Simulation summary

DFT (r2SCAN) gives strontium tantalum oxynitride (SrTaO2N) in Cc a constant-volume specific heat capacity at 298 K of 0.316 kJ/(kg K).
DFT (r2SCAN) predicts that cristobalite-type boron arsenate has a formation energy relative to the convex hull of 0.0 meV atom⁻¹, a cohesion energy of 5.23 eV/atom and a ρ of 3.63 g cm⁻³. In the lab, it shows a density of 3.64 g/cm³ (tetragonal, 298 K).
r2SCAN+U+rVV10 predicts that cesium manganese tribromide (CsMnBr3) in P63/mmc (remark: without LO-TO splitting) has a highest phonon wavenumber at q = 0 (without LO–TO splitting) of 224 cm⁻¹.
r2SCAN+U gives MgCrF6 in R-3 (300 K) a cubic force at classical thermal amplitudes (% of harmonic) of 18, a 4ph percentage of the scattering rate of heat-carrying modes of 13 and a Wigner coherence term as a percentage of total κL of 7.